## amorphous In-Zn oxide (In:Zn = 1:2), O atom (bonded to 1 In and 3 Zn; 3.36 Å from the defect) at interstitial H (charge -1; as H on metal; nearest metals Zn at 1.6 Å, Zn at 1.8 Å, Zn at 2.3 Å, Zn at 3.1 Å and In at 3.3 Å)
HSE06 on r2SCAN geometries results
remark: such values missed their lab check; a learned potential made the glass; usually not the lowest form at this charge; includes a lasting rearrangement of the glass
C_Q (e²qQ/h) of ¹⁷O: -3.57 MHz

## amorphous In-Ga-Zn oxide (In:Ga:Zn = 1:2:1), O atom (bonded to 2 Ga and 1 Zn; 3.85 Å from the defect) at interstitial H (charge -1; as H on metal; nearest metals Zn at 1.5 Å, Ga at 2.1 Å, In at 3.3 Å, Zn at 3.4 Å and Ga at 3.5 Å)
LAK on r2SCAN geometries results
remark: such values missed their lab check; a learned potential made the glass; usually not the lowest form at this charge; includes a lasting rearrangement of the glass
C_Q (e²qQ/h) of ¹⁷O: 5.68 MHz

## amorphous indium gallium zinc oxide with an atomic ratio of In:Ga:Zn = 5:1:3, O atom (bonded to 2 In and 2 Zn at 1.99 to 2.26 Å), non-defective cell, melt-quench realization 3
LAK on r2SCAN geometries results
remark: such values missed their lab check; a learned potential made the glass
C_Q (e²qQ/h) of ¹⁷O: -2.90 MHz

## amorphous indium gallium zinc oxide with an atomic ratio of In:Ga:Zn = 2:1:1, O atom (bonded to 1 In, 1 Ga and 1 Zn; 3.55 Å from the defect) at an O vacancy (charge +2; the missing O was bonded to 2 In and 2 Zn; nearest metals Zn at 2.2 Å, Zn at 2.4 Å, In at 2.5 Å, In at 2.7 Å and Ga at 2.9 Å)
r2SCAN results
remark: such values missed their lab check; a learned potential made the glass; includes a lasting rearrangement of the glass
C_Q (e²qQ/h) of ¹⁷O: 5.60 MHz
electric field gradient asymmetry parameter: 0.49

## a-InGaZnO4 at a low density of 5.53 g/cm³, O atom (bonded to 2 In, 1 Ga and 1 Zn at 1.81 to 2.42 Å), non-defective cell, melt-quench realization 5
r2SCAN results
remark: such values missed their lab check; a learned potential made the glass
C_Q (e²qQ/h) of ¹⁷O: 2.34 MHz
electric field gradient asymmetry parameter: 0.57

## In-Ga-O in the amorphous phase (In:Ga at. ratio 1:1), O atom (bonded to 3 Ga; 3.94 Å from the defect) at interstitial H (charge -1; as H on metal; nearest metals In at 1.8 Å, Ga at 2.1 Å, In at 2.3 Å, Ga at 3.3 Å and In at 3.4 Å)
HSE06 on r2SCAN geometries results
remark: such values missed their lab check; a learned potential made the glass; usually not the lowest form at this charge
C_Q (e²qQ/h) of ¹⁷O: 5.94 MHz

## amorphous indium gallium zinc oxide with an atomic ratio of In:Ga:Zn = 1:1:4, O atom (bonded to 4 Zn at 1.97 to 2.08 Å), non-defective cell, melt-quench realization 1
HSE06 on r2SCAN geometries results
remark: such values missed their lab check; a learned potential made the glass
C_Q (e²qQ/h) of ¹⁷O: -2.62 MHz

## In-Zn-O in the amorphous phase (In:Zn at. ratio 1:1), O atom (neighbours Zn at 2.03 Å (which has 4 O), Zn at 2.07 Å (4 O), In at 2.10 Å (5 O), In at 2.18 Å (6 O); 2.52 Å from the defect) at an O vacancy holding one H (charge -1; as H on metal; the missing O was bonded to 2 In and 1 Zn; nearest metals In at 1.9 Å, Zn at 2.1 Å, In at 2.2 Å, In at 3.2 Å and Zn at 3.6 Å)
r2SCAN results
remark: such values missed their lab check; a learned potential made the glass; the structure isn't a minimum in HSE06; it may ionize in a larger cell; metals trap two of the electrons, and in HSE06 such forms are almost never as stable as charge +1
C_Q (e²qQ/h) of ¹⁷O: 3.34 MHz
electric field gradient asymmetry parameter: 0.05

## amorphous indium gallium zinc oxide with an atomic ratio of In:Ga:Zn = 4:2:3, O atom (bonded to 2 In, 1 Ga and 1 Zn; 2.61 Å from the defect) at an O vacancy holding one H (charge -1; as H on metal; the missing O was bonded to 1 In, 1 Ga and 1 Zn; nearest metals Ga at 1.4 Å, In at 1.8 Å, Zn at 2.2 Å, In at 3.2 Å and Zn at 3.3 Å)
r2SCAN results
remark: such values missed their lab check; a learned potential made the glass; it may ionize in a larger cell; metals trap two of the electrons, and in HSE06 such forms are almost never as stable as charge +1
C_Q (e²qQ/h) of ¹⁷O: 2.26 MHz
electric field gradient asymmetry parameter: 0.82

## amorphous indium gallium zinc oxide with an atomic ratio of In:Ga:Zn = 1:3:2, O atom (bonded to 2 Ga and 2 Zn; 3.46 Å from the defect) at an O vacancy holding two H (charge +2; as one H on metal and a hydroxyl; the missing O was bonded to 2 In and 1 Ga; nearest metals Ga at 1.9 Å, In at 2.1 Å, In at 2.2 Å, Ga at 3.2 Å and Ga at 3.2 Å)
r2SCAN results
remark: such values missed their lab check; a learned potential made the glass
C_Q (e²qQ/h) of ¹⁷O: -1.91 MHz
electric field gradient asymmetry parameter: 0.52

## Ga-Zn-O in the amorphous phase (Ga:Zn at. ratio 1:1), O atom (bonded to 1 Ga and 3 Zn; to 1 Ga and 2 Zn without the defect; 3.40 Å from the defect) at interstitial H (charge -1; as a hydroxyl; nearest metals Zn at 2.5 Å, Ga at 2.6 Å, Zn at 2.6 Å, Zn at 2.6 Å and Zn at 2.6 Å)
r2SCAN results
remark: such values missed their lab check; a learned potential made the glass; it may ionize in a larger cell; metals trap two of the electrons, and in HSE06 such forms are almost never as stable as charge +1; includes a lasting rearrangement of the glass
C_Q (e²qQ/h) of ¹⁷O: 4.37 MHz
electric field gradient asymmetry parameter: 0.10

## amorphous In-Ga-Zn oxide (In:Ga:Zn = 4:1:1), O atom (bonded to 2 In, 1 Ga and 1 Zn at 1.87 to 2.25 Å), defect-free, quenched sample 1
LAK on r2SCAN geometries results
remark: such values missed their lab check; a learned potential made the glass
C_Q (e²qQ/h) of ¹⁷O: -1.53 MHz

## amorphous indium gallium zinc oxide with an atomic ratio of In:Ga:Zn = 3:2:1, O atom (bonded to 2 In and 1 Ga; 2.84 Å from the defect) at interstitial H (charge -1; as H on metal; nearest metals Ga at 1.6 Å, In at 2.5 Å, In at 2.7 Å, Ga at 3.2 Å and Ga at 3.3 Å)
r2SCAN results
remark: such values missed their lab check; a learned potential made the glass; usually not the lowest form at this charge; includes a lasting rearrangement of the glass
C_Q (e²qQ/h) of ¹⁷O: 3.52 MHz
electric field gradient asymmetry parameter: 0.28

## amorphous In2O3, O atom (neighbours In at 2.04 Å (which has 5 O), In at 2.24 Å (5 O), In at 2.26 Å (6 O), In at 2.29 Å (7 O); 2.7 Å from the defect) at an O vacancy (charge 0; the missing O was bonded to 4 In; nearest metals In at 1.6 Å, In at 1.8 Å, In at 2.4 Å, In at 2.5 Å and In at 3.7 Å)
HSE06 on r2SCAN geometries results
remark: such values missed their lab check; a learned potential made the glass
C_Q (e²qQ/h) of ¹⁷O: 3.60 MHz
electric field gradient asymmetry parameter: 0.34

## amorphous In-Ga-Zn oxide (In:Ga:Zn = 1:3:6), O atom (bonded to 1 In and 3 Zn; to 1 In and 2 Zn without the defect; 2.84 Å from the defect) at interstitial H (charge -1; as a hydroxyl; nearest metals Zn at 2.5 Å, Zn at 2.6 Å, In at 2.7 Å, Ga at 3.0 Å and Zn at 3.0 Å)
HSE06 on r2SCAN geometries results
remark: such values missed their lab check; a learned potential made the glass; it may ionize in a larger cell; metals trap two of the electrons, and in HSE06 such forms are almost never as stable as charge +1; includes a lasting rearrangement of the glass
C_Q (e²qQ/h) of ¹⁷O: 4.55 MHz

## amorphous indium gallium zinc oxide with an atomic ratio of In:Ga:Zn = 10:1:1, O atom (bonded to 4 In; 2.66 Å from the defect) (the lower in coupling of 2 such) at an O vacancy holding one H (charge -1; as H on metal; the missing O was bonded to 4 In; nearest metals In at 1.7 Å, In at 1.9 Å, In at 2.2 Å, In at 3.1 Å and In at 3.7 Å)
HSE06 on r2SCAN geometries results
remark: such values missed their lab check; a learned potential made the glass; it may ionize in a larger cell; metals trap two of the electrons, and in HSE06 such forms are almost never as stable as charge +1; the sign means little, as η is near 1
C_Q (e²qQ/h) of ¹⁷O: -1.94 MHz

## amorphous indium gallium zinc oxide with an atomic ratio of In:Ga:Zn = 2:1:2, O atom (bonded to 1 Ga and 3 Zn; 3.37 Å from the defect) at an O vacancy (charge 0; the missing O was bonded to 2 In and 2 Zn; nearest metals Zn at 1.6 Å, Zn at 1.7 Å, In at 1.9 Å, In at 2.6 Å and Ga at 3.4 Å)
r2SCAN results
remark: such values missed their lab check; a learned potential made the glass
C_Q (e²qQ/h) of ¹⁷O: -1.97 MHz
electric field gradient asymmetry parameter: 0.79

## amorphous indium gallium zinc oxide with an atomic ratio of In:Ga:Zn = 3:1:2, O atom (bonded to 2 In and 2 Zn; 3.61 Å from the defect) at an O vacancy (charge +2; the missing O was bonded to 2 In and 2 Zn; nearest metals Zn at 1.9 Å, In at 2.2 Å, In at 2.3 Å, Zn at 2.5 Å and In at 3.6 Å)
HSE06 on r2SCAN geometries results
remark: such values missed their lab check; a learned potential made the glass
C_Q (e²qQ/h) of ¹⁷O: -3.01 MHz

## amorphous indium gallium zinc oxide with an atomic ratio of In:Ga:Zn = 3:1:1, O atom (bonded to 3 In and 1 Ga at 1.83 to 2.33 Å), non-defective cell, melt-quench realization 4
HSE06 on r2SCAN geometries results
remark: such values missed their lab check; a learned potential made the glass
C_Q (e²qQ/h) of ¹⁷O: -3.04 MHz

## In-Ga-O in the amorphous phase (In:Ga at. ratio 1:2), O atom (bonded to 2 In and 1 Ga; 3.74 Å from the defect) at an O vacancy holding one H (charge -1; as H on metal; the missing O was bonded to 2 In and 1 Ga; nearest metals Ga at 1.5 Å, In at 2.0 Å, In at 2.4 Å, Ga at 3.0 Å and Ga at 3.4 Å)
LAK on r2SCAN geometries results
remark: such values missed their lab check; a learned potential made the glass; metals trap two of the electrons, and in HSE06 such forms are almost never as stable as charge +1
C_Q (e²qQ/h) of ¹⁷O: 3.42 MHz

## amorphous indium gallium zinc oxide with an atomic ratio of In:Ga:Zn = 2:3:1, O atom (bonded to 1 In, 1 Ga and 2 Zn; 3.14 Å from the defect) at interstitial H (charge -1; as H on metal; nearest metals Zn at 1.6 Å, Ga at 2.6 Å, Ga at 2.7 Å, Ga at 3.1 Å and Ga at 3.1 Å)
HSE06 on r2SCAN geometries results
remark: such values missed their lab check; a learned potential made the glass; usually not the lowest form at this charge
C_Q (e²qQ/h) of ¹⁷O: 2.79 MHz

## amorphous indium gallium zinc oxide with an atomic ratio of In:Ga:Zn = 1:1:2, O atom (bonded to 2 In, 1 Ga and 1 Zn at 1.87 to 2.31 Å), non-defective cell, melt-quench realization 6
LAK on r2SCAN geometries results
remark: such values missed their lab check; a learned potential made the glass
C_Q (e²qQ/h) of ¹⁷O: 3.05 MHz

## amorphous-phase Ga2O3, O atom (bonded to 3 Ga at 1.87 to 1.95 Å) (the 3rd highest in coupling of 3 such), non-defective cell, melt-quench realization 1
HSE06 on r2SCAN geometries results
remark: such values missed their lab check; a learned potential made the glass
C_Q (e²qQ/h) of ¹⁷O: 5.55 MHz